Simulation summary

tetranickel nitride (Ni4N) in P-43m by LAK → calculated band gap 0.0 eV
NiAs-type CrSb in P63/mmc by WC → density of states within about 0.2 eV of the Fermi energy 0.558 states/eV per atom, mean Fermi velocity ⟨vF⟩ 4.672 10⁵ m/s, spin polarisation in the vicinity of the Fermi level 32.29 %, maximum spin magnetic moment on a single atom 2.820 μ_B [observed: ordered moment = 2.7 μB (hexagonal, for Cr, neutron diffraction)]
iron monoselenide (FeSe), two-dimensional crystal, uniaxial Δa/a0 = -2%, with a the shortest lattice vector by GGA-PBE (remark: doubtful) → density of states within about 0.2 eV of the Fermi energy 0.734 states/eV per atom, total energy per atom referenced to zero strain 2.205 meV/atom, uniaxial membrane stress (negative in compression) -1.035 N/m
strontium zirconium trioxide (SrZrO3) in P4/mbm by DFT-LDA (remark: doubtful: it includes the strain energy of another functional's geometry) → formation energy per atom -3.7 eV atom⁻¹ [observed: SrZrO3 (Pnma): formation enthalpy = -422.6 kcal/mol (298 K)]
CdSnO2 in P4mm, at 2 GPa by r2SCAN+D3(BJ) → V/N 16 A^3/atom
Pb4S2SeTe in Cmmm, -2% uniaxial strain along [010] by GGA-PBEsol → maximum distance from Se to its first-shell neighbors 2.990 angstrom, average lateral strain 0.142 %
trigermanium tetranitride (Ge3N4) in P31c, uniaxial strain ∥ [0001]: -1% by HSE06@PBE → calculated direct band gap 3.425 eV
Ga2GeSiO7 in Cm by GGA-PBEsol (remark: without LO-TO splitting) → maximum zone-center phonon frequency (no LO-TO splitting) 1031 cm⁻¹
Mo3VS8 in Imm2, +1.5% uniaxial strain along [001] by PBE+D3(BJ) → maximum distance from S to its first-shell neighbors 2.411 angstrom, average lateral strain -0.259 %
magnesium cadmium mercury telluride Mg3CdHg2Te6 in Pm by HSE06@PBE → calculated band gap 1.1 eV
BiSbSeTe2 in R3m by PET-MAD-S 1.6+D3(BJ) (machine-learned potential) → V/N 32 A^3/atom
ZnO in F-43m, +3% uniaxial strain along [111] by MS2 → total energy per atom referenced to zero strain 5.363 meV/atom, axial stress under uniaxial loading (tensile positive) 5.048 GPa